Calculated properties

triclinic Ag5Cl7 [P-1] / hybrid DFT (HSE06) / magnetic moment: 0.2 μB/atom
CdCl2-type NiO2 / r2SCAN+rVV10 / magnetic moment: 0.0 μB/atom
tetragonal CeIn3Pd4 [P4/mmm] / DFT (PBE) / magnetic moment: 0.1 μB/atom
orthorhombic F4FeLi [Immm] / r2SCAN+U / magnetic moment: 0.0 μB/atom
monoclinic Cl11CsHg5 [C2/m] / DFT (PBE) / magnetic moment: 0.0 μB/atom
cubic Na3SbSe4 [P-43m] / r2SCAN+rVV10 / magnetic moment: 0.0 μB/atom
cubic CsN2Nb [Fd-3m] / r2SCAN+rVV10 / magnetic moment: 0.0 μB/atom
orthorhombic DyPt2Sb [Pnma] / DFT (PBE) (remark: 4f moments left out) / magnetic moment: 0.0 μB/atom
rhombohedral AsCo6W6 [R-3m] / DFT (r2SCAN) / magnetic moment: 0.0 μB/atom
rhombohedral Cs3Sb7 [R3m] / HSEsol / magnetic moment: 0.0 μB/atom
KCo2Sn2 [I4/mmm] / DFT (r2SCAN) / magnetic moment: 0.8 μB/atom
Fe3MoN4 [Pm-3m] / DFT (r2SCAN) / magnetic moment: 0.0 μB/atom
monoclinic Cl3GaI4Tc [P2_1/m] / r2SCAN+rVV10 / magnetic moment: 0.0 μB/atom
orthorhombic FInO [Pbcm] / DFT (r2SCAN) / magnetic moment: 0.0 μB/atom
tetragonal C2CuRb [P4_2/mmc] / hybrid DFT (HSE06) / magnetic moment: 0.0 μB/atom
triclinic CuGe2O6Sr [P-1] / DFT (r2SCAN) / magnetic moment: 0.0 μB/atom
cubic CdCeNi4 [F-43m] / DFT (r2SCAN) (remark: the magnetic order is undecided) / magnetic moment: 0.0 μB/atom
Na2ScTl [Fm-3m] / DFT (r2SCAN) / magnetic moment: 0.0 μB/atom
tetragonal AsLuTe [P4/nmm] / DFT (PBE) / magnetic moment: 0.0 μB/atom
tetragonal CoHfN [P4/nmm] / DFT (r2SCAN) / magnetic moment: 0.6 μB/atom
monoclinic Ba2CN4 [P2/c] / r2SCANh / magnetic moment: 0.0 μB/atom
hexagonal Mg6NaZn6 [P6/mmm] / DFT (r2SCAN) / magnetic moment: 0.0 μB/atom
hexagonal BMg [P6_3/mmc] / DFT (r2SCAN) / magnetic moment: 0.0 μB/atom
KHgBi [P4/nmm] / r2SCAN+rVV10 / magnetic moment: 0.0 μB/atom